Formula; Symmetry; Case; Functional; Remark; Result
HfZrO4; Cmmm; interstitial Li; DFT (r2SCAN); this charge state isn't settled; Bader charge of the Li atom in charge state -1 0.88 e
3R-MoS2; R3m; Li on Mo's site; r2SCAN+rVV10; -; "Bader charge of the Li atom in charge state 0 0.88 e; Bader charge of the Li atom in charge state -3 0.88 e"
orthorhombic antimony selenide; -; interstitial Li; r2SCAN+rVV10; -; Bader charge of the Li atom in charge state +1 0.88 e
LiF(100); -; top Li atom (originally bonded to 5 F) carrying 1 OiPr (the surface has 1 F fewer), 1.18 nm² cell; r2SCAN+rVV10; -; "Bader atomic charge of Li 0.91 e; total Bader charge on the ligands -0.89 e; outward atomic displacement of Li 0.00 Å; d_min(Li–surface) 1.94 Å; number of remaining Li–surface bonds 4"